[B2GP-PLYP-D3(BJ)//ωB97X-D3(BJ)] the gas-phase dissociative electron attachment e⁻ + MgH(OH) → Mg(OH) + H⁻ (remark: not checked against measurements): 0 K thermochemical threshold energy = 2.35 eV